DFT results

A surface N atom (bonded to 2 Si, and to In of the adsorbate; 0.2 Å below the adsorbate-free surface's top heavy atom) beside intact adsorbed InMe3 on bare β-Si3N4(0001) (coverage 0.67 per nm²) was studied in PBEsol ΔSCF on r2SCAN+rVV10 geometries (remark: its lab check passed, but had no case like this; the surface is metastable, as it has a lower form; partly dissociated, with a bond stretched by over 18%; at best metastable, as a reacted form is lower), where its N 1s BE (vs. E_vac of the adsorbate-free surface, one-point calibration to experiment) equals 402.97 eV and its N 1s chemical shift referenced to the substrate's own N 1s line equals 0.16 eV.